DFT results

crystal	case	theory	remark	most negative segregation energy among the sites, from the most stable site in bulk Ru (negative = attractive) [eV]
H segregated to the (21-31) twin boundary in hexagonal close-packed Ru	areal solute density 1.07 atoms/nm²	r²SCAN	this method missed its lab check	-0.42